[r2SCAN] Nb5Al2C3 [R-3m]: shear modulus G = 134 GPa, elastic modulus = 330 GPa
[r2SCAN] SrZrNSF [Amm2, #38]: magnetic moment = 0.00 μB/atom
[r2SCAN+U+rVV10] MoBr2F2 [Cmce]: E_form = -1.62 eV per atom
[a test of r2SCAN+U's magnetic order (no splitting calculated)] Mn2O(PO4) [C2/c, #15]: HSE06 mean altermagnetic band splitting = 0.000 eV